Simulation summary

amorphous InGaZnO4 of low density (5.53 g/cm³), In atom (bonded to 5 O; 3.23 Å from the defect) at interstitial H (charge +1; as a hydroxyl; nearest metals Ga at 2.3 Å, In at 2.8 Å, In at 2.9 Å, In at 3.2 Å and In at 3.3 Å) / HSE06 on r2SCAN geometries (remark: such values missed their lab check, which had only other elements; a learned potential made the glass; the sign means little, as η is near 1) / quadrupole coupling C_Q of ¹¹⁵In 174 MHz
amorphous 10:1:1 indium-gallium-zinc oxide, In atom (neighbours O at 2.06, 2.08, 2.12 and 2.25 Å; H at 1.81 Å; nearest metal In at 3.14 Å; 1.81 Å from the defect) at an O vacancy holding one H (charge -1; as H on metal; the missing O was bonded to 4 In; nearest metals In at 2.2 Å, In at 2.2 Å, In at 2.2 Å, In at 2.3 Å and In at 3.6 Å) / HSE06 on r2SCAN geometries (remark: such values missed their lab check, which had only other elements; a learned potential made the glass; it may ionize in a larger cell; metals trap two of the electrons, and in HSE06 such forms are almost never as stable as charge +1; the sign means little, as η is near 1) / quadrupole coupling C_Q of ¹¹⁵In -122 MHz / field-gradient asymmetry η 0.98
amorphous 2:1:3 indium-gallium-zinc oxide, In atom (with a share of the trapped electrons; neighbours O at 2.05, 2.10, 2.17 and 2.28 Å; nearest metal In at 2.76 Å; 2.39 Å from the defect) at an O vacancy holding one H (charge -1; as H on metal; the missing O was bonded to 1 In and 2 Zn; nearest metals Zn at 1.9 Å, Zn at 2.2 Å, In at 2.4 Å, In at 2.8 Å and Zn at 3.1 Å) / LAK on r2SCAN geometries (remark: such values missed their lab check, which had only other elements; a learned potential made the glass; it may ionize in a larger cell; metals trap two of the electrons, and in HSE06 such forms are almost never as stable as charge +1) / quadrupole coupling C_Q of ¹¹⁵In 309 MHz / field-gradient asymmetry η 0.53
amorphous 1:1:4 indium-gallium-zinc oxide, In atom (bonded to 5 O at 2.06 to 2.29 Å), defect-free, quenched sample 1 / DFT (r2SCAN) (remark: such values missed their lab check, which had only other elements; a learned potential made the glass) / quadrupole coupling C_Q of ¹¹⁵In -206 MHz / field-gradient asymmetry η 0.73
amorphous In-Ga-Zn oxide (In:Ga:Zn = 3:2:1), In atom (bonded to 4 O; to 5 O without the defect; 2.64 Å from the defect) at an O vacancy (charge +2; the missing O was bonded to 2 In and 1 Zn; nearest metals In at 2.3 Å, In at 2.6 Å, Zn at 2.8 Å, Ga at 2.9 Å and Ga at 3.4 Å) / LAK on r2SCAN geometries (remark: such values missed their lab check, which had only other elements; a learned potential made the glass) / quadrupole coupling C_Q of ¹¹⁵In 198 MHz
amorphous 5:1:6 indium-gallium-zinc oxide, In atom (bonded to 5 O; to 6 O without the defect; 3.51 Å from the defect) at an O vacancy holding two H (charge 0; as two H on metals; the missing O was bonded to 1 In, 1 Ga and 1 Zn; nearest metals Zn at 1.9 Å, Ga at 1.9 Å, In at 2.3 Å, Zn at 3.4 Å and Zn at 3.5 Å) / HSE06 on r2SCAN geometries (remark: such values missed their lab check, which had only other elements; a learned potential made the glass; the sign means little, as η is near 1) / quadrupole coupling C_Q of ¹¹⁵In 215 MHz
amorphous 1:3:2 indium-gallium-zinc oxide, In atom (bonded to 5 O; 3.41 Å from the defect) at interstitial H (charge +1; as a hydroxyl; nearest metals Ga at 2.5 Å, Zn at 2.6 Å, Zn at 2.6 Å, Zn at 2.7 Å and Zn at 2.7 Å) / LAK on r2SCAN geometries (remark: such values missed their lab check, which had only other elements; a learned potential made the glass) / quadrupole coupling C_Q of ¹¹⁵In 326 MHz
amorphous 3:1:2 indium-gallium-zinc oxide, In atom (bonded to 5 O; 2.69 Å from the defect) at interstitial H (charge +1; as a hydroxyl; nearest metals In at 2.6 Å, In at 2.7 Å, In at 2.7 Å, Zn at 2.9 Å and Ga at 3.0 Å) / HSE06 on r2SCAN geometries (remark: such values missed their lab check, which had only other elements; a learned potential made the glass; the structure isn't a minimum in HSE06) / quadrupole coupling C_Q of ¹¹⁵In 215 MHz
amorphous In-Ga-Zn oxide (In:Ga:Zn = 4:1:1), In atom (bonded to 6 O; 3.79 Å from the defect) at interstitial H (charge -1; as H on metal; nearest metals In at 1.8 Å, In at 2.1 Å, Zn at 2.2 Å, Zn at 2.8 Å and Ga at 3.0 Å) / DFT (r2SCAN) (remark: such values missed their lab check, which had only other elements; a learned potential made the glass; the structure isn't a minimum in HSE06; usually not the lowest form at this charge) / quadrupole coupling C_Q of ¹¹⁵In 344 MHz / field-gradient asymmetry η 0.69
a-InZnO (In:Zn = 1:2), In atom (bonded to 5 O and 1 H; to 5 O without the defect; 2.20 Å from the defect) at interstitial H (charge -1; as H on metal; nearest metals Zn at 1.5 Å, In at 2.2 Å, Zn at 2.5 Å, In at 2.6 Å and Zn at 2.8 Å) / LAK on r2SCAN geometries (remark: such values missed their lab check, which had only other elements; a learned potential made the glass; usually not the lowest form at this charge; includes a lasting rearrangement of the glass) / quadrupole coupling C_Q of ¹¹⁵In 139 MHz
amorphous 2:1:2 indium-gallium-zinc oxide, In atom (bonded to 6 O at 2.08 to 2.50 Å), defect-free, quenched sample 3 / r2SCAN with semicore states (remark: such values missed their lab check, which had only other elements; a learned potential made the glass) / quadrupole coupling C_Q of ¹¹⁵In 226 MHz
amorphous 2:2:1 indium-gallium-zinc oxide, In atom (bonded to 6 O at 2.06 to 2.61 Å), defect-free, quenched sample 6 / r2SCAN with semicore states (remark: such values missed their lab check, which had only other elements; a learned potential made the glass) / quadrupole coupling C_Q of ¹¹⁵In 312 MHz
amorphous In-Zn oxide (In:Zn = 5:1), In atom (bonded to 5 O; to 6 O without the defect; 2.85 Å from the defect) at an O vacancy holding one H (charge +1; as H on metal; the missing O was bonded to 4 In and 1 Zn; nearest metals Zn at 1.9 Å, In at 2.4 Å, In at 2.6 Å, In at 2.8 Å and In at 2.8 Å) / HSE06 on r2SCAN geometries (remark: such values missed their lab check, which had only other elements; a learned potential made the glass) / quadrupole coupling C_Q of ¹¹⁵In 227 MHz
amorphous In-Zn oxide (In:Zn = 1:1), In atom (bonded to 6 O; to 5 O without the defect; 2.91 Å from the defect) at interstitial H (charge +1; as a hydroxyl; nearest metals In at 2.5 Å, In at 2.6 Å, In at 2.9 Å, In at 3.2 Å and Zn at 3.2 Å) / LAK on r2SCAN geometries (remark: such values missed their lab check, which had only other elements; a learned potential made the glass; includes a lasting rearrangement of the glass) / quadrupole coupling C_Q of ¹¹⁵In -238 MHz
amorphous In-Ga-Zn oxide (In:Ga:Zn = 2:1:1), In atom (bonded to 5 O; 3.85 Å from the defect) at interstitial H (charge +1; as a hydroxyl; nearest metals In at 2.4 Å, In at 2.5 Å, Ga at 2.6 Å, In at 2.8 Å and In at 3.0 Å) / HSE06 on r2SCAN geometries (remark: such values missed their lab check, which had only other elements; a learned potential made the glass) / quadrupole coupling C_Q of ¹¹⁵In 279 MHz
amorphous 4:2:3 indium-gallium-zinc oxide, In atom (bonded to 6 O at 2.09 to 2.23 Å), defect-free, quenched sample 5 / LAK on r2SCAN geometries (remark: such values missed their lab check, which had only other elements; a learned potential made the glass) / quadrupole coupling C_Q of ¹¹⁵In -173 MHz
a-InGaO (In:Ga = 3:1), In atom (bonded to 6 O at 2.07 to 2.41 Å), defect-free, quenched sample 4 / r2SCAN with semicore states (remark: such values missed their lab check, which had only other elements; a learned potential made the glass) / quadrupole coupling C_Q of ¹¹⁵In -177 MHz
a-InGaO (In:Ga = 1:1), In atom (bonded to 6 O; 3.53 Å from the defect) at interstitial H (charge +1; as a hydroxyl; nearest metals Ga at 2.4 Å, In at 2.7 Å, Ga at 2.8 Å, In at 2.9 Å and In at 3.1 Å) / LAK on r2SCAN geometries (remark: such values missed their lab check, which had only other elements; a learned potential made the glass; includes a lasting rearrangement of the glass) / quadrupole coupling C_Q of ¹¹⁵In -206 MHz
amorphous In2O3, In atom (bonded to 5 O at 2.09 to 2.16 Å), defect-free, quenched sample 3 / LAK on r2SCAN geometries (remark: such values missed their lab check, which had only other elements; a learned potential made the glass; the sign means little, as η is near 1) / quadrupole coupling C_Q of ¹¹⁵In -184 MHz
amorphous 3:1:1 indium-gallium-zinc oxide, In atom (neighbours O at 2.03, 2.04, 2.08 and 2.12 Å; nearest metal In at 3.22 Å; 2.35 Å from the defect) at an O vacancy (charge +2; the missing O was bonded to 4 In; nearest metals In at 2.4 Å, Ga at 2.4 Å, In at 2.6 Å, In at 2.7 Å and In at 2.7 Å) / DFT (r2SCAN) (remark: such values missed their lab check, which had only other elements; a learned potential made the glass; the structure isn't a minimum in HSE06; the sign means little, as η is near 1) / quadrupole coupling C_Q of ¹¹⁵In 269 MHz / field-gradient asymmetry η 0.97
a-InZnO (In:Zn = 1:5), In atom (bonded to 5 O; 3.55 Å from the defect) at interstitial H (charge -1; as H on metal; nearest metals Zn at 1.6 Å, Zn at 1.7 Å, Zn at 2.7 Å, Zn at 2.7 Å and Zn at 2.8 Å) / DFT (r2SCAN) (remark: such values missed their lab check, which had only other elements; a learned potential made the glass; usually not the lowest form at this charge) / quadrupole coupling C_Q of ¹¹⁵In 198 MHz / field-gradient asymmetry η 0.74